[DFT (LDA)] HfSSe in P3m1, +2.25% shear strain between [1-100] and [0001]: calculated band gap = 0.3 eV
[rSCAN] V3Ti5Si8 in Cmmm: calculated band gap = 0.0 eV